Calculated properties

Compound & Space group & System & Method & Remark & Result \\
\hline
NiSn2U2Zn & P-6m2, hexagonal & - & DFT (PBEsol) & - & density of states within about 0.2 eV of the Fermi energy 1.446 states/eV per atom; degree of spin polarisation around E_F 34.67 %; highest spin moment of any atom 1.841 μ_B \\
TlPb2F5 & I4/mmm & - & DFT-LDA & - & conduction-band effective mass 0.50 mₑ \\
C10H12N2 & Cc, monoclinic & - & r2SCAN+D3(BJ) & - & shortest H–X distance (X in the first shell) 1.031 Å; longest H–neighbour distance in the first coordination sphere 1.096 Å \\
AsBa2F2Hg2Sb & P4mm, tetragonal & - & PET-MAD-S 1.6 (machine-learned potential) & - & formation energy -1.89 eV atom⁻¹ \\
S4Se2TiV2 & P3m1, trigonal & - & rMS-RPBEl & - & density of states within about 0.2 eV of the Fermi energy 0.278 states/eV per atom; degree of spin polarisation around E_F -37.21 %; highest spin moment of any atom 1.012 μ_B \\
NiGe & P63/mmc & - & RPA@r2SCAN & - & formation energy -0.20 eV atom⁻¹ \\
Co2Pt & Cmcm, orthorhombic & spins up-up-down-down & WC & - & highest spin moment of any atom 1.591 μ_B; energy relative to the state initialized with parallel spins 170.5 meV per Co atom \\
Zn8SeTe7 & Pmm2 & +3.6% shear strain between [100] and [001] & HSE06 hybrid DFT & - & photon energy at which the absorption coefficient reaches 10 μm⁻¹ 3.203 eV; reflectivity R(λ = 589 nm) 24.49 %; 589 nm refractive index 2.959; extinction coefficient k at 589 nm 0.025; 193 nm refractive index 1.671 \\
SeV3 & I-42m, tetragonal & +3% uniaxial strain along [001] & HISS & - & density of states within about 0.4 eV of the Fermi energy 0.446 states/eV per atom \\
HfTaSnTe6 & P3m1 & +3% uniaxial strain along [11-20], other dimensions held & DFT-LDA & - & density of states within about 0.2 eV of the Fermi energy 0.523 states/eV per atom \\
C16H4Br4N4 & P-1, triclinic & - & HSE06+D3 & - & theoretical minimum vertical band gap 2.319 eV \\
CaGaMg5Sn & C2/c, monoclinic & - & OFR2 & - & density of states within about 0.4 eV of the Fermi energy 0.344 states/eV per atom \\
CuCdZn2O4 & P3m1 & - & MACE-MPA-0 (machine-learned potential) & - & C44 17.25 GPa; isotropic Poisson ratio (VRH) 0.401; polycrystalline P-wave velocity 4.991 km/s; polycrystalline transverse sound velocity 2.028 km/s; Debye temperature (elastic) 288.7 K \\
CO2 phase I & - & at 8 GPa & r2SCAN+D4 & doubtful & direction-averaged hole mass m_h (harmonic mean) 2.790 mₑ \\
Fe6Ga6Mn & Immm, orthorhombic & - & r2SCAN meta-GGA & - & formation energy -0.16 eV atom⁻¹ \\
Cd2CsLi2RbTe4 & C222, orthorhombic & - & HSE06 hybrid DFT & - & volume 33.8 Å³ per atom \\
Pb4STe3 & R3m, rhombohedral & - & r2SCAN meta-GGA & - & C33 44.63 GPa; C44 29.86 GPa; isotropic Poisson ratio (VRH) 0.268; polycrystalline P-wave velocity 2.819 km/s; polycrystalline transverse sound velocity 1.586 km/s; Debye temperature (elastic) 162.0 K \\
Br6C6 & P21/c, monoclinic & - & PET-OMat-S+D3(BJ) (machine-learned potential) & - & volume 21.8 Å³ per atom \\
CaMgRb2Sb2 & I4mm, tetragonal & - & N12 & doubtful & direction-averaged hole mass m_h (harmonic mean) 1.332 mₑ \\
VS3 & P-1 & +3% shear strain between [100] and [010] & rVV10 & - & theoretical bandgap energy 0.00 eV \\
Rh3Ni3Ru2Al8 & P4/mmm & +1% biaxial strain in the (001) plane, other dimensions held & DFT-LDA & - & density of states within about 0.4 eV of the Fermi energy 0.357 states/eV per atom \\
Sc3Cu2Hg & P4/mmm & - & r2SCAN meta-GGA & - & density of states within about 0.2 eV of the Fermi energy 0.612 states/eV per atom \\
AgCuYZn & F-43m, cubic & - & PET-OMat-S (machine-learned potential) & - & volume 18.5 Å³ per atom \\
Ni2Sn2TaY & R3m, rhombohedral & - & DFT (PBEsol) & - & volume 19.0 Å³ per atom \\
CS2 & Cmce & at 0.5 GPa & rev-vdW-DF2 & - & median optical transition energy 3.890 eV \\
ZrTiAs2Se2 & C2/m & - & r2SCAN meta-GGA & - & mass per unit volume 6.378 g/cm3; average nearest-neighbor distance 2.606 Å; unit-cell parameter a 6.279 Å; b lattice parameter 12.54 Å; length of lattice vector c 6.305 Å; conventional-cell β 110.3 ° \\
AgAuCs6O2 & P-6m2, hexagonal & - & DFT (PBEsol) & - & C33 27.19 GPa; C44 0.90 GPa; isotropic Poisson ratio (VRH) 0.332 \\
monoclinic Te2V & - & +2% biaxial strain in the (010) plane, other dimensions held & r2SCAN+D3(BJ) & - & average nearest-neighbor distance 2.629 Å; shortest V–X distance (X in the first shell) 2.556 Å; longest V–neighbour distance in the first coordination sphere 2.820 Å \\
LaYO3 & R-3 & R-3 order with 50% unlike pairs & SevenNet-l3i5+D3(BJ) (machine-learned potential) & doubtful: a label or description may not fit the structure that was computed & energy per atom referenced to the R-3-ordered phase with 61% unlike pairs 25.46 meV per atom \\
Re3S4Se2 & P3m1 & - & vdW-DF2 & - & density of states within about 0.2 eV of the Fermi energy 0.960 states/eV per atom \\
Al4Ga3InN8 & P3m1, trigonal & +1.5% uniaxial strain along [0001] & EV93 & - & direction-averaged hole mass m_h (harmonic mean) 0.821 mₑ \\
Au6Si & R-3m & - & HSEsol & - & volume 16.8 Å³ per atom \\